DFT results

r2SCAN+rVV10 run on NbOI2-type NbOClI monolayer, Cl/I bridge-ordered, metals dimerized across Cl, in a form with the cell's two metals shifted opposite ways, on its own relaxed lattice (remark: not checked against measurements) finished: energy relative to the polar form = 2.86 meV per 8-atom cell
PBEsol run on NbOI2-type TaOClBr monolayer, Cl/Br bridge-ordered, metals dimerized across Cl, paraelectric phase, on the ferroelectric lattice (remark: not checked against measurements; it has no polar well) finished: energy relative to the polar form = 0.0 meV per 8-atom cell